Computed values

YbMn2Pb2 in I4/mmm, tetragonal; MACE-MPA-0 (machine-learned potential) (remark: not the ground state); Hill shear modulus 9.30 GPa; VRH Young's modulus 26.25 GPa; elastic tensor component C11 46.42 GPa; elastic tensor component C12 45.44 GPa; elastic tensor component C13 48.19 GPa; elastic tensor component C33 104.0 GPa